formula; symmetry; system; theory; Néel temperature in the mean-field approximation (force theorem) [K]
PdFeBaAs₂; I4/mmm, #139; transition: Néel; PBE force theorem, mean field; 550